Calculated properties

Calculations on ordered Hf0.5Ti0.5S2 (P-3m1) (+3.6% equibiaxial strain in (0001)) with PBEsol on HSE06 bands + SOC (remark: doubtful) yield a hole mobility at 300 K (in the strained plane, on average) of 12.88 cm²/(V s).
With PBEsol on HSE06 bands + SOC, we obtain for ordered Ga0.75Al0.25P (P-4m2) (remark: doubtful) a hole mobility at 300 K (in the strained plane, on average) of 189.0 cm²/(V s) and a hole mobility at 300 K (normal to the strained plane) of 186.7 cm²/(V s).